| Formula | Space group | Functional | Result |
|---|---|---|---|
| Au1 Ge1 Na1 Se2 | P2/c | DFT-r2SCAN | electron effective mass m* 0.38 m_0 |
| Al1 Cu1 Ga1 Ta1 | Pmmm | N12 | calculated electronic band gap 0.00 eV |